Calculated properties

Calculations on a Se atom occupying a Cl lattice site in NaO₃Cl (P1̄, triclinic) (1 in 6) with PBEsol+D3(BJ) yield a total magnetization of the cell of 1 μ_B and a largest on-site spin moment of 0.272 μ_B.

With DFT-PBE, we obtain for a neutral vacancy on the Ti sublattice (5-fold site) in BaSrTi₂O₆ (BST50) (P4mm, tetragonal) (30-atom cell) (remark: doubtful: the moment doesn't fit the electron count, so bands are partly filled on this k-mesh) a total magnetization of the cell of 3.875 μ_B and a largest on-site spin moment of 0.541 μ_B.

With optB88-vdW, we obtain for a neutral N-on-Br antisite defect in HfNBr (hafnium nitride bromide) (Pmmn, orthorhombic) (24-atom cell) a total magnetization of the cell of 2 μ_B and a largest on-site spin moment of 1.452 μ_B.

Calculations on a neutral vacancy on the B sublattice in BN (boron nitride) (Fmm2, orthorhombic) (24-atom cell) with rev-vdW-DF2 (remark: doubtful: the moment doesn't fit the electron count, so bands are partly filled on this k-mesh) yield a total magnetization of the cell of 2.5 μ_B and a largest on-site spin moment of 0.574 μ_B.